Calculated properties

| Formula | Space group | System | Functional | Remark | Result |
|---|---|---|---|---|---|
| Sb2Se3 (antimony selenide) | - | sheet | LDA | - | electron effective mass 0.12 mₑ |
| CuAsF5 | No. 15 | sheet, 2 ML | HLE16 | not the ground state | calculated band gap 0.00 eV |
| Sr2Zn2In5Ga | Amm2 | - | GGA-PBEsol | - | electronic DOS in a window of about ±0.4 eV centered on the Fermi energy 0.309 states/eV per atom; arithmetic mean of the Voigt and Reuss shear moduli 26.49 GPa; Hill Young's modulus E_H 67.29 GPa; maximum zone-centre phonon frequency ω_max of the modelled cell 224.2 cm^-1; mixing enthalpy with respect to I4mm SrZnIn3 and I4mm SrZnGa3 -0.018 meV atom⁻¹; ν_VRH 0.270 |
| AuRb3Br2 | No. 139 | - | DD-r2SCANH | - | calculated largest eigenvalue gap in the neighborhood of the Fermi level 4.949 eV; calculated highest occupied to lowest unoccupied eigenvalue gap 4.949 eV |